First-principles data

## Hf2IrAu [P4/mmm]
r2SCAN results
nearest neighbours (Hf–Ir): 2.82 Å
nearest neighbours (Hf–Au): 2.96 Å

## Sc4As2SeS [P2/m]
r2SCAN results
electrons per atom (filled shells, Sc 3d): 1.9
band centre from the Fermi level (filled shells, Sc 3d): -3.37 eV
electrons per atom (filled shells, As 4s): 1.6
band centre from the Fermi level (filled shells, As 4s): -11.66 eV
electrons per atom (filled shells, As 4p): 4.1
band centre from the Fermi level (filled shells, As 4p): -3.49 eV

## Y5GaS4 [I4/m]
r2SCAN results
bulk modulus: 86 GPa

## SrRhZn2 [R-3m]
r2SCAN results
unscreened plasma energy of free electrons: 4.12 eV
least unscreened plasma energy over polarisations: 2.07 eV
lowest plasmon: 11.50 eV
plasmonic quality −ε1/ε2 at 633 nm: 0.42
sunlight absorbed by an opaque piece: 39 %
daylight through a 10 nm film: 31 %

## Rb3Ag2SrF9 [C2/m]
r2SCAN shifted to the HSE06 gap results
refractive index at long wavelengths: 2.75
electronic permittivity: 7.56
birefringence at long wavelengths: 0.807
birefringence at 589 nm: 2.053
onset of direct absorption at 1 per μm: 0.80 eV
theoretical onset above band gap: 0.00 eV

## AcMnGeO5 [C2/c]
r2SCAN+U results
field gradient Vzz (Mn): -4.65 ×10²¹ V/m²
field gradient's asymmetry (Mn): 0.17
quadrupole coupling size (Mn): 37.1 MHz
highest NQR line (Mn): 11.1 MHz
field gradient Vzz (Ac): 28.4 ×10²¹ V/m²
field gradient's asymmetry (Ac): 0.39

## NaLi2Sb3S6 [C2/m]
r2SCAN results
volume: 21.6 Å³ per atom

## ZnNiFe4O8 [R3m]
HSE06 results
theoretical least direct gap: 2.60 eV
observed: Ni0.5Zn0.5Fe2O4 (alloy, Fd-3m): optical gap = 2.02 eV (ceramic, direct, sintered at 700 C)

## Ba4Pu3MoO12 [P-1]
r2SCAN+U results
mean Bader charge (Ba): 1.58 e
mean Bader charge (Pu): 2.38 e
mean Bader charge (Mo): 2.34 e
mean Bader charge (O): -1.32 e

## HfZr2IrAu2In3 [Amm2]
r2SCAN results
states at Fermi level with spin-orbit coupling: 0.47 per eV per atom

## Ca5Pt4Au [P4/mmm]
r2SCAN results
theoretical band gap with spin-orbit coupling: 0.00 eV

## Ca2Pd2In [Cmmm]
r2SCAN results
mean Bader basin volume (Ca): 14.4 Å³
mean Bader basin volume (Pd): 26.7 Å³
mean Bader basin volume (In): 36.1 Å³

## PbLaPaO2 [I4mm]
r2SCAN results
reflectance (450 nm): 40 %
reflectance (550 nm): 39 %
reflectance (633 nm): 37 %
reflectance (650 nm): 37 %

## Ta2Zn3Ge [P6_3/mmc]
r2SCAN results
volume: 14.7 Å³ per atom

## Cs3Pm2ErTe6 [C2/m]
r2SCAN+rVV10 results
electron mass (along b): 0.41 m_e
electron mass (along a): 0.41 m_e
electron mass (normal to the ab plane): 0.62 m_e

## Ta12Sn3As [Pmmm]
r2SCAN results
formation energy: -0.11 eV per atom